Calculated properties

compound	space group	system	functional	computed band gap [eV]
InSnBi	I4mm, no. 107	(100) slab, slab thickness = 9.0 Å	HSEsol	0.00
AuBS2	P21	-	HSE06	1.61
TiVN	P3m1, no. 156	(11-20) slab, slab thickness = 5.8 Å	EV93	0.00
ScAl3As4S16	I-4	-	GW (G₀W₀@PBEsol)	3.03